Simulation summary

## tetragonal Ni5InP (P4/mmm)
PBEsol results
remark: without LO-TO splitting
highest zone-center phonon: 395 cm-1

## orthorhombic Hf3Ir2PdZnIn2 (Amm2)
MACE-MPA-0 (machine-learned potential) results
remark: without LO-TO splitting
highest zone-center phonon: 223 cm-1